First-principles data

compound, symmetry, case, theory, remark, result
Ru4Ta5O18, P42/mnm, neutral O vacancy, DFT (r2SCAN), -, change in net magnetic moment per vacancy 0.00 Bohr magnetons
UReB4, P2/m, -, DFT (r2SCAN), -, average surface energy of the equilibrium crystal shape 2.28 J/m²; equilibrium morphology flatness 1.01; crystal elongation from the Wulff construction 1.04; sphericity (Wulff construction) 0.93; formation energy of a 5 nm nanoparticle -0.263 eV per atom
MgSi16As20, C2/m, -, r2SCAN+rVV10, -, net magnetic moment μ 0.00 μB/atom
tetragonal MgNi2P2, #139, -, DFT (r2SCAN), -, crystal density 5.16 g/cc; formation energy ΔE_cp relative to the most competing phases 22 meV atom⁻¹; cohesive energy of the solid 4.15 eV per atom; N(E_F) 0.41 per eV per atom
orthorhombic GaTa, #63, (112) face, DFT (r2SCAN), -, work function Φ 4.40 eV
orthorhombic GeIn2Pd5, #55, -, DFT (r2SCAN), -, V/N 16.2 A^3/atom
monoclinic AuI3Ra2, #11, (102) face, r2SCAN+rVV10, perhaps lowered by a distortion, surface energy per unit area 0.37 J/m²
trigonal Al6BeCo2O12, #164, neutral O vacancy, r2SCAN+U, -, change in net magnetic moment per vacancy 0.00 Bohr magnetons
rhombohedral I24SbY7, #146, -, hybrid DFT (HSE06), -, calculated band gap 3.42 eV
CoIr2Zn, P-6m2, -, DFT (r2SCAN), -, K_0 259 GPa
hexagonal La16ScSi18ThZn18, #174, -, DFT (r2SCAN), -, V/N 22.2 A^3/atom
ThNi2Ir3, P6/mmm, "(0001) surface, no spin", DFT (r2SCAN), -, surface energy per unit area 2.57 J/m²